TbMn2Si2 (I4/mmm); DFT (r2SCAN); average linear coefficient of thermal expansion (CTE) at 1000 K: 12.7 10⁻⁶/K
Ba1 Ge1 Mg1 (P4/nmm, #129); DFT (r2SCAN); average linear coefficient of thermal expansion (CTE) at 100 K: 12.5 10⁻⁶/K; average linear coefficient of thermal expansion (CTE) at 200 K: 15.6 10⁻⁶/K; average linear coefficient of thermal expansion (CTE) at 300 K: 16.4 10⁻⁶/K; average linear coefficient of thermal expansion (CTE) at 400 K: 16.6 10⁻⁶/K; average linear coefficient of thermal expansion (CTE) at 500 K: 16.8 10⁻⁶/K; average linear coefficient of thermal expansion (CTE) at 700 K: 16.9 10⁻⁶/K